[PBEsol] La2Ti2SiO9 [C2/m, #12], neutral vacant Ti site (site 1 of 2), 28-site supercell: mean outward NN displacement Δr around the defect = 0.193 angstrom, maximum atomic displacement in the host lattice = 0.318 angstrom
[PBEsol] ordered Sc0.25In0.5Al0.25N [C2/m, #12], neutral Al-on-In antisite, 32-site supercell: mean outward NN displacement Δr around the defect = -0.146 angstrom, maximum atomic displacement in the host lattice = 0.298 angstrom
[r2SCAN] In2GaP2As [P3m1, #156], neutral vacant P site (next to 3 Ga and 1 In), 24-site supercell: mean outward NN displacement Δr around the defect = -0.086 angstrom, maximum atomic displacement in the host lattice = 0.791 angstrom
[PBEsol] PdNiSi4 [R-3m, #166], neutral Pd-on-Ni antisite, 24-site supercell: mean outward NN displacement Δr around the defect = 0.085 angstrom, maximum atomic displacement in the host lattice = 0.099 angstrom
[PBE] Y3Sc4InN8 [Pm, #6], neutral vacant Sc site (site 3 of 4), 32-site supercell: mean outward NN displacement Δr around the defect = 0.189 angstrom, maximum atomic displacement in the host lattice = 0.222 angstrom
[PBEsol] Li2Mg2BiAs [Pmm2, #25], neutral vacant Mg site (3-fold site), 36-site supercell: mean outward NN displacement Δr around the defect = 0.113 angstrom, maximum atomic displacement in the host lattice = 0.201 angstrom
[r2SCAN] ordered YSc1.5In0.5N3 [C2/m, #12], neutral In-on-Y antisite, 24-site supercell: mean outward NN displacement Δr around the defect = -0.004 angstrom, maximum atomic displacement in the host lattice = 0.058 angstrom
[PBE+D3(BJ)] MoReSn2S8 [P3m1, #156], neutral S-on-Sn antisite (site 2 of 2), 36-site supercell: mean outward NN displacement Δr around the defect = -0.034 angstrom, maximum atomic displacement in the host lattice = 0.404 angstrom
[PBEsol] Al3NP2 [P3m1, #156], neutral vacant Al site (next to 3 N and 1 P), 24-site supercell: mean outward NN displacement Δr around the defect = 0.236 angstrom, maximum atomic displacement in the host lattice = 0.419 angstrom
[PBEsol] LaPd2Sb2 [P4/nmm, #129], neutral Sb-on-Pd antisite (4-fold site), 30-site supercell: mean outward NN displacement Δr around the defect = 0.310 angstrom, maximum atomic displacement in the host lattice = 0.336 angstrom
[PBE] SnGeSiN4 [P21/m, #11], neutral N-on-Ge antisite, 28-site supercell: mean outward NN displacement Δr around the defect = -0.088 angstrom, maximum atomic displacement in the host lattice = 0.472 angstrom
[PBE] CdHgZnTe3 [Imm2, #44], neutral vacant Cd site, 30-site supercell: mean outward NN displacement Δr around the defect = -0.253 angstrom, maximum atomic displacement in the host lattice = 0.323 angstrom
[PBE] InGaAl5As7 [P1], neutral As vacancy (site 7 of 7), 28-atom cell: mean outward NN displacement Δr around the defect = -0.162 angstrom, maximum atomic displacement in the host lattice = 0.515 angstrom
[PBEsol] Zn2SSe [P-4m2], neutral Zn vacancy, 32-atom cell: mean outward NN displacement Δr around the defect = -0.125 angstrom, maximum atomic displacement in the host lattice = 0.211 angstrom
[PBEsol] ordered In0.5Ga0.5AlO3 [R3, #146], neutral In-on-Ga antisite, 40-site supercell: mean outward NN displacement Δr around the defect = 0.105 angstrom, maximum atomic displacement in the host lattice = 0.149 angstrom
[PBE] ordered AlP0.375As0.625 [Cm, #8], neutral As-on-P antisite (site 2 of 3), 32-site supercell: mean outward NN displacement Δr around the defect = 0.058 angstrom, maximum atomic displacement in the host lattice = 0.070 angstrom
[PBE+D3(BJ)] TaWMo2Se8 [P-6m2, #187], neutral W-on-Mo antisite, 36-site supercell: mean outward NN displacement Δr around the defect = 0.002 angstrom, maximum atomic displacement in the host lattice = 0.005 angstrom
[PBE] CdHgZn4Te6 [P3m1, #156], neutral Zn-on-Te antisite (site 5 of 6), 36-site supercell: mean outward NN displacement Δr around the defect = 0.002 angstrom, maximum atomic displacement in the host lattice = 1.018 angstrom
[LDA] ordered Ge1.5Si1.5N4 [P-6, #174], neutral vacant N site (next to 3 Ge), 28-site supercell: mean outward NN displacement Δr around the defect = -0.115 angstrom, maximum atomic displacement in the host lattice = 0.115 angstrom
[r2SCAN] Cu3Sn [P63/mmc, #194], neutral vacant Sn site, 24-site supercell: mean outward NN displacement Δr around the defect = -0.083 angstrom, maximum atomic displacement in the host lattice = 0.161 angstrom
[PBEsol] SrSnP [P4/nmm], neutral Sr vacancy, 24-atom cell: mean outward NN displacement Δr around the defect = -0.001 angstrom, maximum atomic displacement in the host lattice = 0.043 angstrom
[PBE] MnSe [R-3m, #166], neutral vacant Se site, 28-site supercell: mean outward NN displacement Δr around the defect = -0.316 angstrom, maximum atomic displacement in the host lattice = 0.822 angstrom
[PBEsol] ordered NaTa0.5Nb0.5O3 [R-3, #148], neutral vacant Nb site, 40-site supercell: mean outward NN displacement Δr around the defect = -0.031 angstrom, maximum atomic displacement in the host lattice = 0.327 angstrom
[PBE] ordered Sn0.5Ge0.5Si2N4 [Pm, #6], neutral vacant Si site (site 4 of 4), 28-site supercell: mean outward NN displacement Δr around the defect = 0.014 angstrom, maximum atomic displacement in the host lattice = 0.299 angstrom
[PBE] Mg3CdZn2O6 [Pm], neutral Cd-on-Mg antisite (site 1 of 3), 24-atom cell: mean outward NN displacement Δr around the defect = 0.177 angstrom, maximum atomic displacement in the host lattice = 0.228 angstrom
[PBEsol] Mg2ZnO3 [Pmmm, #47], neutral Mg-on-Zn antisite, 48-site supercell: mean outward NN displacement Δr around the defect = -0.025 angstrom, maximum atomic displacement in the host lattice = 0.027 angstrom
[r2SCAN] ordered Hf0.5Ti0.5NbSi2 [R3m, #160], neutral vacant Nb site (site 1 of 2), 32-site supercell: mean outward NN displacement Δr around the defect = -0.164 angstrom, maximum atomic displacement in the host lattice = 0.193 angstrom
[r2SCAN] ThOSe [P4/nmm, #129], neutral vacant O site, 24-site supercell: mean outward NN displacement Δr around the defect = 0.046 angstrom, maximum atomic displacement in the host lattice = 0.052 angstrom
[PBEsol] ordered Sn0.5Ge0.25Si0.25 [R3m, #160], neutral Sn-on-Ge antisite, 28-site supercell: mean outward NN displacement Δr around the defect = 0.130 angstrom, maximum atomic displacement in the host lattice = 0.131 angstrom
[PBE] FeCo4 [I4/mmm, #139], neutral vacant Co site (next to 8 Co and 4 Fe), 25-site supercell: mean outward NN displacement Δr around the defect = -0.025 angstrom, maximum atomic displacement in the host lattice = 0.031 angstrom
[PBEsol] TaMoCo4 [F-43m], neutral Co-on-Mo antisite, 24-atom cell: mean outward NN displacement Δr around the defect = -0.027 angstrom, maximum atomic displacement in the host lattice = 0.112 angstrom
[PBE] Lu2Si4TaNbO16 [P-4m2], neutral Si vacancy (site 1 of 3), 24-atom cell: mean outward NN displacement Δr around the defect = -0.236 angstrom, maximum atomic displacement in the host lattice = 1.227 angstrom